Computed values

With r²SCAN+U, we obtain for Tl3NpI8 (C222) an electronic density of states at the Fermi level N(E<sub>F</sub>) of 0.34 per eV per atom.

With DFT-r2SCAN, we obtain for Ca2La2PdPt2 (C2/m) an electronic density of states at the Fermi level N(E<sub>F</sub>) of 0.50 per eV per atom.

Calculations on In<sub>12</sub>Ga<sub>7</sub>Sn (R-3) with DFT-r2SCAN yield an electronic density of states at the Fermi level N(E<sub>F</sub>) of 0.43 per eV per atom.

Calculations on Sr2TaNbO6 (Fm-3m) with DFT-r2SCAN yield an electronic density of states at the Fermi level N(E<sub>F</sub>) of 0.24 per eV per atom.

With DFT-r2SCAN, we obtain for GaNb<sub>2</sub>S<sub>4</sub> (Imm2) an electronic density of states at the Fermi level N(E<sub>F</sub>) of 0.38 per eV per atom.

Calculations on ZrRh5Al4 (P4/mmm) with DFT-r2SCAN yield an electronic density of states at the Fermi level N(E<sub>F</sub>) of 0.28 per eV per atom.

With DFT-r2SCAN, we obtain for HfPd3Al2 (P-3m1) an electronic density of states at the Fermi level N(E<sub>F</sub>) of 0.39 per eV per atom.

With r²SCAN+rVV10, we obtain for BaMo<sub>6</sub>Te<sub>3</sub>S<sub>3</sub> (P-6) an electronic density of states at the Fermi level N(E<sub>F</sub>) of 0.013 per eV per atom.

Calculations on YMgAu<sub>2</sub>Al<sub>2</sub> (P-3m1) with DFT-r2SCAN yield an electronic density of states at the Fermi level N(E<sub>F</sub>) of 0.45 per eV per atom.

Calculations on Y<sub>2</sub>Hf<sub>3</sub>Ge<sub>4</sub> (P4<sub>1</sub>2<sub>1</sub>2) with DFT-r2SCAN yield an electronic density of states at the Fermi level N(E<sub>F</sub>) of 0.58 per eV per atom.

With DFT-r2SCAN, we obtain for K3Au5In (Imma) an electronic density of states at the Fermi level N(E<sub>F</sub>) of 0.28 per eV per atom.

Calculations on HfPdPtAl (F-43m) with DFT-r2SCAN yield an electronic density of states at the Fermi level N(E<sub>F</sub>) of 0.49 per eV per atom.